| formula | space group | system | functional | result |
|---|---|---|---|---|
| CaRh3B2 | P6/mmm | - | DFT-PBE | ρ_calc 7.75 g/cc; E_compound − E_competing phases -11 meV per atom; cohesive energy 5.89 eV per atom; density of states at the Fermi energy 0.19 per eV per atom |
| NaBSe2 | C2/m | - | DFT-r2SCAN | ρ_calc 2.99 g/cc |
| SmCu2O4 | I41/a | treated as non-magnetic | DFT-PBE | ρ_calc 6.95 g/cc; density of states at the Fermi energy 0.80 per eV per atom |
| WTeCl7 | C2/m | - | r2SCAN+rVV10 | ρ_calc 3.95 g/cc; E_compound − E_competing phases 87 meV per atom; cohesive energy 3.13 eV per atom |